Calculated properties

formula, system, method, remark, quadrupole coupling C_Q of ¹⁷O [MHz], field-gradient asymmetry η
amorphous form of InGaZnO4, "O atom (bonded to 2 In and 1 Ga; 3.35 Å from the defect) at interstitial H (charge -1; as a hydroxyl; nearest metals Zn at 2.6 Å, Ga at 2.7 Å, In at 2.7 Å, Zn at 2.8 Å and Ga at 2.8 Å)", DFT-r2SCAN, "such values missed their lab check; a learned potential made the glass; metals trap two of the electrons, and in HSE06 such forms are almost never as stable as charge +1", 4.83, 0.41